DFT results

formula; symmetry; system; theory; remark; result
SiO2 on the (110) surface of Si0.75Ge0.25 constrained in plane to the silicon lattice; -; "O atom (bonded to 1 H at 1.00 Å and 2 Si at 1.74 Å; bonded to the added H; 2.6 Å into the amorphous SiO2 from the interface) at interstitial H (charge +1; 3.0 Å into the amorphous SiO2 from the interface) in a stack"; r2SCAN ΔSCF on HSE06 geometries; "atoms' shifts narrowly missed their lab check; one small model of the interface"; core-level O 1s binding-energy shift (relative to the mean line inside the amorphous SiO2 without the defect) 3.14 eV
gas-phase reaction Pd(allyl)(hfac) → Pd(allyl) + hfac; -; hfac: hexafluoroacetylacetonato; CCSD(T)//PBE0-D3(BJ); not checked against measurements; bond dissociation enthalpy at 298 K 440.9 kJ/mol
diamond cubic Si; #227; substitutional vanadium impurity, charge 0, spin 1/2, about D2d symmetry, nucleus: V with 4 Si at 2.45 to 2.46 Å, part of the defect and with the most spin; hybrid DFT (HSE06); "transition-metal guests' couplings missed their lab check; the ground state is unsure; sensitive to the k-mesh; the orbital term is left out, and may be large"; "isotropic ⁵¹V hyperfine coupling a -33.5 MHz; axial ⁵¹V hyperfine coupling b (A∥ = a + 2b) -72.1 MHz"
adsorbed SiBr3I on Si-terminated tetragonal MoSi2(112); -; -; rev-vdW-DF2; "this method missed its lab check on binding energies; an adsorbate has partly split"; "harmonic free energy of adsorption at 10 Pa (200 °C) 0.19 eV; harmonic free energy of adsorption at 10 Pa (300 °C) 0.44 eV; harmonic free energy of adsorption at 10 Pa (400 °C) 0.68 eV"
amorphous phase of In-Ga-Zn-O with 1:3:6 cation stoichiometry; -; "Zn atom (bonded to 4 O; to 5 O without the defect; 3.62 Å from the defect) at an O vacancy holding two H (charge +2; as one H on metal and a hydroxyl; the missing O was bonded to 1 In, 1 Ga and 2 Zn; nearest metals Ga at 1.9 Å, Zn at 2.0 Å, Zn at 2.2 Å, In at 3.1 Å and Ga at 3.5 Å)"; DFT (r2SCAN); "such values missed their lab check; a learned potential made the glass; the sign means little, as η is near 1"; "quadrupole coupling C_Q of ⁶⁷Zn 18.3 MHz; field-gradient asymmetry η 0.95"
isolated neutral F–Se atom pair; -; most stable electronic state found; scalar-relativistic r2SCAN; -; "energy of the next electron configuration found above the lowest (0.2 Å apart) 0.96 eV; energy of the next electron configuration found above the lowest (0.25 Å apart) 0.18 eV; energy of the next electron configuration found above the lowest (0.3 Å apart) 0.24 eV; energy of the next electron configuration found above the lowest (0.35 Å apart) 0.85 eV; energy of the next electron configuration found above the lowest (0.4 Å apart) 0.62 eV"
amorphous phase of In-Ga-Zn-O with 4:2:3 cation stoichiometry; -; "In atom (neighbours O at 2.06, 2.17, 2.18 and 2.31 Å; nearest metal Zn at 3.01 Å; 2.12 Å from the defect) with the most spin in its sphere at an O vacancy (charge +1; the missing O was bonded to 3 In and 1 Zn; nearest metals Zn at 2.0 Å, In at 2.1 Å, In at 2.5 Å, In at 3.0 Å and Zn at 3.6 Å)"; HSE06 on r2SCAN geometries; "not checked against measurements; a learned potential made the glass; it may ionize in a larger cell; this method's Ga and In couplings were 30 to 70% too small in two measured radicals; the isotropic part lacks core polarization; this form is never the stable one in HSE06"; "isotropic ¹¹⁵In hyperfine coupling 2729 MHz; principal ¹¹⁵In hyperfine value (smallest in size) 2677 MHz; principal ¹¹⁵In hyperfine value (middle in size) 2681 MHz; principal ¹¹⁵In hyperfine value (largest in size) 2827 MHz"
solid C2H10BN (SMILES [BH3-][NH+](C)C); -; molecular crystal, space group P21/c, 4 formula units per primitive cell; PBE0-D4//rev-vdW-DF2; the same calculation in rev-vdW-DF2 missed its lab check on differences between like compounds; "static sublimation energy (no vibrations) 77.7 kJ/mol; sublimation enthalpy at 298 K 72.3 kJ/mol; D4 dispersion part of the static sublimation energy 35.4 kJ/mol"
4H-CSi; -; fluorine substituting for carbon, C(k) site, total magnetization 1 μ_B (q = +2) and 0 μ_B (q = +1); DD-r2SCAN; "one charge is never the lowest (negative U); such values missed their lab check"; "vertical emission energy if radiative (electron capture at charge +2) 1.60 eV; vertical photoionization energy (electron release from charge +1) 3.38 eV; vertical emission energy if radiative (hole capture at charge +1) 0.12 eV; vertical photoionization energy (hole release from charge +2) 1.90 eV"
Rh; #225; interstitial boron, P_B2H6 = P_H2 = 1 bar, solid solution only, compounds not considered; PBEsol on rescaled r2SCAN geometries; "the same calculation in r2SCAN missed its lab check on heats of solution; beyond the dilute limit, so only a formal value"; "log10 of the solubility in B atoms per host atom (100 °C) 8.5; log10 of the solubility in B atoms per host atom (400 °C) 7.0; log10 of the solubility in B atoms per host atom (800 °C) 6.3"
an N dangling bond (backed by three Ga) near the interface of Al2SiO5 on GaN(0001); -; 1.1 Å into the GaN from interface 2, the N face, (000-1), of GaN against Al2SiO5, total charge 0, reaction: among the atoms of N• + H2, a step that breaks N-H and forms N-H; LC-ωPBE; "one path at one site in one model; the dangling bond's spin starts on another atom; not checked against measurements"; "energy of the initial state relative to the neutral dangling bond alone and H2 in the gas 0.12 eV; energy of the final state relative to the neutral dangling bond alone and H2 in the gas 0.12 eV; reaction energy from separated reactants to separated products -0.42 eV"
tetragonal F2Mg; -; germanium substituting for magnesium; r2SCAN with HSE06 band edges; -; "highest stable charge 2 e; lowest stable charge -1 e"